RbCdCl2F (space group No. 123) | r²SCAN+rVV10 | VB1–VB2 splitting: 0.11 eV
Ti5WRu6 (space group No. 71) | r²SCAN | 3d-projected electron count per Ti site in the occupied bands: 2.7 | occupied Ti 3d band center relative to the Fermi level: -3.10 eV | 5d-projected electron count per W site in the occupied bands: 4.8 | occupied W 5d band center relative to the Fermi level: -3.93 eV | 4d-projected electron count per Ru site in the occupied bands: 7.3 | occupied Ru 4d band center relative to the Fermi level: -3.53 eV
CrTi3Te6 (space group No. 148) | r²SCAN | Ti–Te nearest-neighbor distance: 2.79 Å | Cr–Te nearest-neighbor distance: 2.80 Å
Sc4Ru2PdCu (space group No. 166), ruthenium-99 Mössbauer spectra | r²SCAN | δIS (Ru, rel. to Ru metal): 0.08 mm/s | quadrupole coupling eQV_zz at the Ru site: -0.03 mm/s | electric field gradient Vzz at Ru: -0.42 ×10²¹ V/m² | EFG asymmetry (Ru): 0.00
C18H14Cl2OTi (space group P-1) | r²SCAN+rVV10 | mean atoms-in-molecules (AIM) basin volume for Ti: 8.6 Å3 | mean atoms-in-molecules (AIM) basin volume for H: 6.4 Å3 | mean atoms-in-molecules (AIM) basin volume for C: 10.7 Å3 | mean atoms-in-molecules (AIM) basin volume for O: 15.1 Å3 | mean atoms-in-molecules (AIM) basin volume for Cl: 34.1 Å3
RbBaAsS4 (space group No. 11) | r²SCAN+rVV10 | 4p-projected electron count per As site in the occupied bands: 2.8 | 3p-projected electron count per S site in the occupied bands: 4.8 | sulfur 3p band centre (filled states only, valence band top at zero): -1.66 eV
C13H12ClN3O3 (space group No. 9) | r²SCAN+rVV10 shifted to the HSE06 gap | RI at 589 nm (along b): 1.66 | 589 nm refractive index for polarization 3° off the c-axis: 1.93 | refractive index at 589 nm nearly normal to the bc plane: 2.28
KRhHCl6 (space group P1) | r²SCAN+rVV10 | energy offset ΔE to the next same-spin valence band: 0.01 eV
AgC2N5 (space group No. 14) | r²SCAN | calculated minimum direct band gap: 3.10 eV
Ag3S2 (space group No. 43) | r²SCAN | 400–700 nm absorption cross section per volume of a sphere in water in the small-particle limit: 14 μm²/μm³ | 700–1350 nm absorption cross section per volume of a sphere in water in the small-particle limit: 11 μm²/μm³
TiAgZn2 (space group Fm-3m) | r²SCAN | heat of formation: -0.08 eV/atom
ScAgAuAl (space group F-43m) | r²SCAN | cell volume per atom: 17.5 Å³/atom
BaNiAl4 (space group No. 51) | r²SCAN | product of resistivity and electron mean free path along the least favourable axis: 28.9 ×10⁻¹⁶ Ω m²
K2Re3S6 (space group No. 15) | r²SCAN | electron band mass: 2.00 m₀
C11H12NO5P (space group No. 4) | r²SCAN+rVV10 | m*_DOS (electrons): 4.8 m₀ | effective conduction band density of states (300 K): 2.6e+20 per cm³ | splitting between the lowest and second-lowest conduction bands: 0.11 eV | hole eff. mass: 35 m₀ | valence-band density-of-states effective mass: 21 m₀ | effective valence band density of states (300 K): 2.3e+21 per cm³
AgPdF6 (space group No. 9) | r²SCAN | μ_Ag: 0.55 μB | μ_Pd: 0.05 μB
HfGeVO6 (space group P42nm) | r²SCAN+U | 3d-projected electron count per V site in the occupied bands: 2.9 | vanadium 3d band centre (filled states only, valence band top at zero): -2.96 eV | 2p-projected electron count per O site in the occupied bands: 4.9 | oxygen 2p band centre (filled states only, valence band top at zero): -3.15 eV
TiV2C2 (space group No. 166) | r²SCAN | 3d-projected electron count per Ti site in the occupied bands: 2.8 | 3d-projected electron count per V site in the occupied bands: 3.8 | occupied V 3d band center relative to the Fermi level: -2.45 eV | 2p-projected electron count per C site in the occupied bands: 3.3 | occupied C 2p band center relative to the Fermi level: -4.08 eV
La2MgCu3Zn4 (space group No. 115) | r²SCAN | Mg quadrupolar coupling magnitude: 4.65 MHz | highest-frequency Mg NQR line: 1.39 MHz
Mn3P (space group No. 82) | r²SCAN | 3d-projected electron count per Mn site in the occupied bands: 5.7 | occupied Mn 3d band center relative to the Fermi level: -2.74 eV | 3p-projected electron count per P site in the occupied bands: 4.1 | occupied P 3p band center relative to the Fermi level: -5.24 eV
Sr3Cu3(PO4)4 (space group P21/c) | r²SCAN | energy above the ground-state hull: 6 meV/atom | E_coh per atom: 5.36 eV/atom | density: 4.04 g/cc
K6GaBi3 (space group P21/m) | r²SCAN+rVV10 | mean atoms-in-molecules (AIM) basin volume for K: 25.5 Å3 | mean atoms-in-molecules (AIM) basin volume for Ga: 28.2 Å3 | mean atoms-in-molecules (AIM) basin volume for Bi: 66.1 Å3
VPt12Al3 (space group No. 123) | r²SCAN | magnetic moment: 0.00 μ_B/atom
hexagonal Pr(OH)3 | r²SCAN shifted to the HSE06 gap | n(E ⊥ c) at 589 nm: 1.75 | c-axis refractive index at 589 nm: 1.78
BaNi2Ga9 (space group No. 191) | r²SCAN | L*: 86 | a* (CIELAB colour): -1 | yellowness (b*): 1 | C* value in CIELAB color space: 1
Mg3AuAl3Ge2 (space group No. 189) | r²SCAN | wavelength of the reflectance dip: 520 nm | reflectance at the dip: 57 %
La6Ag2In (space group No. 71) | r²SCAN | La 5d partial density of states at the Fermi level per eV per La atom: 1.38 | La 4f partial density of states at the Fermi level per eV per La atom: 0.13 | Ag 4d partial density of states at the Fermi level per eV per Ag atom: 0.074 | In 5s partial density of states at the Fermi level per eV per In atom: 0.044 | In 5p partial density of states at the Fermi level per eV per In atom: 0.47
Pd3Au2Ga8 (space group No. 65) | r²SCAN | cell volume per atom: 17.3 Å³/atom
Cs2ZnPo2 (space group No. 72) | r²SCAN+rVV10 shifted to the HSE06 gap | a-axis refractive index at 589 nm: 2.58 | RI at 589 nm (along b): 2.61 | c-axis refractive index at 589 nm: 2.76
NaBiGe2Cl8 (space group No. 2) | r²SCAN shifted to the HSE06 gap with spin–orbit coupling | long-wavelength limit of the optical refractive index n∞: 2.10 | clamped-ion dielectric permittivity ε(∞): 4.39 | optical constant n at 589 nm: 2.24 | long-wavelength birefringence: 0.106 | 589 nm birefringence: 0.169 | reciprocal dispersive power: 7.0
CaGa2I6 (space group No. 146) | r²SCAN+rVV10 shifted to the HSE06 gap | n(E ⊥ c) at 589 nm: 2.23 | c-axis refractive index at 589 nm: 2.17
Sr2FeReO6 (space group No. 12) | r²SCAN+U | μ_Fe: 3.49 μB | μ_Re: -0.47 μB